Computed values

compound  symmetry  case  method  result
ordered Zr0.5Ti1.5B  Cm, no. 8  -  DFT-PBEsol  density of electronic states g(E) within roughly 0.4 eV on either side of the Fermi level 0.844 states/eV per atom
LaPdSb2  P4/nmm, no. 129  on the lattice of UPdSb2  PBEsol+SOC  density of electronic states g(E) within roughly 0.4 eV on either side of the Fermi level 0.604 states/eV per atom
WMo2O8  P-3m1, no. 164  +2% biaxial strain in the (001) plane  rev-vdW-DF2  density of electronic states g(E) within roughly 0.4 eV on either side of the Fermi level 0.309 states/eV per atom; elastic strain energy 5.507 meV/atom; direction-averaged in-plane stress σip (positive for tension) 2.773 GPa
SiCP2  P2_1, no. 4  -  DFT-r2SCAN  density of electronic states g(E) within roughly 0.4 eV on either side of the Fermi level 0.227 states/eV per atom
Sn3Pt2Se10  P-3m1, no. 164  -  r²SCAN+D3(BJ)  density of electronic states g(E) within roughly 0.4 eV on either side of the Fermi level 0.098 states/eV per atom
VWS3Se  P3m1  at 6 GPa  HSE06+D3(BJ)  density of electronic states g(E) within roughly 0.4 eV on either side of the Fermi level 0.091 states/eV per atom; DOS spin polarization near EF -14.56 %; largest local magnetic moment (spin contribution) 1.073 μ_B
Au9InSn2  P-6m2, no. 187  -  DFT (LDA)  density of electronic states g(E) within roughly 0.4 eV on either side of the Fermi level 0.336 states/eV per atom
Pt16BiSb  C2/m, no. 12  -  SOGGA11  density of electronic states g(E) within roughly 0.4 eV on either side of the Fermi level 0.973 states/eV per atom
Mo3VS8  Pmm2, no. 25  -  HSE12s  density of electronic states g(E) within roughly 0.4 eV on either side of the Fermi level 0.186 states/eV per atom
InGa6N5As2  R3m, no. 160  -  DFT-PBEsol  density of electronic states g(E) within roughly 0.4 eV on either side of the Fermi level 0.120 states/eV per atom
Hf2TiPd2Ni2Sb4  Pm, no. 6  -  DFT-r2SCAN  density of electronic states g(E) within roughly 0.4 eV on either side of the Fermi level 0.365 states/eV per atom
Sc6IrCo5  Cmmm, no. 65  -  HSE12s  density of electronic states g(E) within roughly 0.4 eV on either side of the Fermi level 0.390 states/eV per atom; DOS spin polarization near EF -10.24 %; largest local magnetic moment (spin contribution) 1.584 μ_B